At the PBE+D3 level, BN [F-43m] (at 6 GPa) shows a hole mass (harmonic mean over directions) of 0.522 m_e.
According to PBEsol, ordered Sc₀.₅In₀.₅N [P4̄m2] has a hole mass (harmonic mean over directions) of 1.104 m_e, a shear modulus (Hill average) of 44.06 GPa, a Young's modulus (Hill average) of 119.7 GPa, an elastic constant C11 of 232.6 GPa and an elastic constant C12 of 76.56 GPa.
At the LDA level, zinc blende gallium(III) antimonide (pressure: 3 GPa) shows a hole mass (harmonic mean over directions) of 0.066 m_e. Measurements on GaSb (F-43m) at ambient pressure find a hole mass of 0.06 m_e (smallest effective mass).
At the PBE+D2 level, ScAl₂N₃ [P3m1] (+1% [0001] uniaxial strain) (remark: doubtful) shows a hole mass (harmonic mean over directions) of 1.749 m_e.